Simulation summary

[PBEsol] trigonal ordered Ga0.5Al0.5Bi [P3m1, no. 156], Bi_Ga× defect, supercell of 36 atoms: density of states N(E) averaged over approximately EF ± 0.4 eV = 0.138 states/eV per atom